Calculations on one impact of a neutral 50 eV Ar atom on hydroxylated monoclinic HfO2(-111), with 2.3 terminal OH and 2.3 bridging OH per nm² (incident along the normal, aimed at a point 0.1 Å from the highest Hf atom, on a line that passes 1.78 Å from O 0.7 Å below the top and 0.10 Å from Hf 1.7 Å below the top, slab at 0 K, at the moment of the greatest force on the projectile) with r2SCAN molecular dynamics (remark: the pseudopotentials make the closest collision's repulsion too high; the total energy wasn't well conserved; one trajectory, not a mean) yield a kinetic energy of the projectile of 0.68 eV.
With HSE06 on r2SCAN geometries, we obtain for an O atom (bonded to 1 In, 2 Ga and 1 Zn; 3.04 Å from the defect) at an O vacancy holding one H (charge +1; as H on metal; the missing O was bonded to 1 In, 1 Ga and 2 Zn; nearest metals Zn at 1.9 Å, Zn at 2.0 Å, Ga at 2.1 Å, In at 2.4 Å and In at 3.3 Å) in amorphous In-Ga-Zn oxide (In:Ga:Zn = 2:3:1) (remark: such values missed their lab check; a learned potential made the glass) a quadrupole coupling C_Q of ¹⁷O of 2.79 MHz.
Calculations on In_P point defect near the interface of a coherent In0.5Ga0.5As epilayer on InP(001) (interface 1, 2.1 Å into InP, 4×In coordination) with HSE06 (remark: one site in one model; this method missed its lab check) yield a transition level above valence band of In0.5Ga0.5As (+1/0) of 0.15 eV, a transition level below conduction band of In0.5Ga0.5As (+1/0) of 0.37 eV, a transition level above valence band of InP (+1/0) of 0.61 eV, a transition level below conduction band of InP (+1/0) of 0.71 eV, a transition level above valence band of In0.5Ga0.5As (0/-1) of 0.49 eV and a transition level below conduction band of In0.5Ga0.5As (0/-1) of 0.03 eV.
Calculations on the reaction Mo((CH3)3CN)2(N(CH3)2)2* → Mo((CH3)3CN)2(N(CH3)2)* + N(CH3)2* on Mo(321) precovered with 5.4 CH3 per nm² (1.67 nm² cell) with harmonic transition-state theory on r2SCAN+rVV10//rev-vdW-DF2 (remark: the same calculation in rev-vdW-DF2 missed its lab check on clean surfaces' barriers; the layer rearranges into a higher form than its reference, and a lower one may exist; an adsorbed state may be short-lived; the barrier may be far too high, as the path may not begin at the reactant's lowest pose; the saddle has no imaginary mode on a rigid slab; the search may have missed a lower arrangement of the layer; may be too fast, as any rise to the separated fragments isn't counted) yield a log10 of the forward rate constant in s⁻¹ (200 °C) of 4.8, a log10 of the forward rate constant in s⁻¹ (300 °C) of 6.2 and a log10 of the forward rate constant in s⁻¹ (400 °C) of 7.1.
With r2SCAN+rVV10, we obtain for monoclinic P21/c ZrO2 doped with 6.25% Ce on the cation sites (film constrained in plane to the (001) net of the polar phase, biaxially strained by +3%, own lowest-energy orientation, alloy modeled by one Zr30Ce2O64 SQS) (remark: not checked against measurements) an energy relative to the polar Pca21 film of -82.9 meV per formula unit.
Calculations on a complex of a substitutional scandium impurity at the gallium site and a nitrogen interstitial in gallium nitride (charge +2, spin 1/2, about Cs symmetry, nucleus: Ga with 4 N at 1.89 to 2.04 Å, 2.04 Å from the atom with the most spin, mean of 2 alike) with PBEsol on HSE06 geometries (remark: the isotropic part lacks core polarization) yield an isotropic ⁶⁹Ga hyperfine coupling a of 64.9 MHz and an axial ⁶⁹Ga hyperfine coupling b (A∥ = a + 2b) of 21.5 MHz.
With HSE06, we obtain for a complex of a substitutional gallium impurity at the tin site and a substitutional indium impurity at the tin site in rutile tin dioxide (lowest-energy configuration for each charge state) (remark: the pair may not be bound; the supercell may bias an open shell's anisotropy; not checked against measurements) a transition level above the valence band top at a hydrostatic volume change of -1.5% (-1/-2) of 1.348 eV, a transition level above the valence band top at a hydrostatic volume change of +1.5% (-1/-2) of 1.343 eV, a transition level above the valence band top at -2% biaxial strain in the (001) plane (-1/-2) of 1.343 eV, a transition level above the valence band top at +2% biaxial strain in the (001) plane (-1/-2) of 1.345 eV, a transition level above the valence band top at -1% strain under uniaxial stress along [100] (-1/-2) of 1.348 eV and a transition level above the valence band top at +1% strain under uniaxial stress along [100] (-1/-2) of 1.349 eV.
Calculations on the second transition state for H2O cleaving the Si-Si bond of the Si model cluster SiF3-SiH(SiH3)2 in water (3 further explicit waters, in pure water, associative path; at this point: Si-O forms) with B3LYP-D4/C-PCM yield a Si-Si distance (bond to the leaving group) of 2.348 Å, a magnitude of the imaginary frequency of 65 cm-1, a Si-O distance (forming bond) of 2.584 Å and an angle between the forming bond and the bond to the leaving group of 81 degrees.